Calculated properties

[HSE06] wurtzite gallium mononitride [P63mc, hexagonal], cobalt interstitial (Co(i)), charge +2, spin 3/2, about C3v symmetry, nucleus: Ga with 4 N at 1.94 to 1.98 Å, 3.82 Å from the atom with the most spin, mean of 3 alike: ⁶⁹Ga quadrupole coupling constant = 9.10 MHz, EFG asymmetry parameter η = 0.55, Voronoi spin population of the atom = 0.002 electrons, local p-channel spin population (PAW-sphere projection) = 0.001 electrons